Simulation summary

TM run on InZnY₁₀ in I4/mmm, no. 139 (remark: doubtful: it includes the strain energy of another functional's geometry) finished: enthalpy of mixing ΔH_mix from the P4/mmm end members Y₅Zn and Y₅In = 11.31 meV per atom